First-principles data

Calculations on Sn on Si's site next to interstitial Li in α-quartz SiO2 [P3221] (in its lowest form at each charge) with DFT (r2SCAN) (remark: not checked against measurements) yield a lowest eigenvalue of the elastic dipole tensor in charge state +1, with the Fermi level at the VBM (positive for lattice expansion) of 1.2 eV, a middle eigenvalue of the elastic dipole tensor, charge state +1, EF at the valence band maximum (positive for lattice expansion) of 2.1 eV and a largest principal value of the elastic dipole tensor in charge state +1 with the Fermi level at the VBM (positive for lattice expansion) of 8.7 eV.
With LC-ωPBE-D3(BJ)/SMD//B3LYP-D4, we obtain for H₃O⁺-mediated Ge–Si bond hydrolysis in GeH(SiH₃)₂–SiH₃ (SiGe cluster model) in aqueous solution (3 additional explicit water molecules, 1 M etchant, direct pathway without adduct formation) (remark: this method missed its lab check; the change with temperature is unreliable; ωB97M-V's barriers for Ge and SiGe are far above those from measured etch rates) a log10(k_Eyring/s⁻¹) per bond at 80 °C with 1 mol/L etchant of -20.2 and a log10(k_Eyring/s⁻¹) per bond at 160 °C with 1 mol/L etchant of -15.7.
Calculations on an Os_{Ru} center in ruthenium aluminide (RuAl) [Pm3̄m] with PBEsol on r2SCAN geometries (remark: not checked against measurements) yield an Os impurity formation energy, referenced to bulk Os and bulk Ru of 0.56 eV.
Calculations on adsorbed acacH on Rh(100) (Hacac: acetylacetone (enol)) with rev-vdW-DF2 (remark: this method missed its lab check) yield an adsorption energy ΔE_ads (exothermic negative) of -2.13 eV and a formation energy (gas-phase references: CH₄, H₂O, H₂) of 3.17 eV.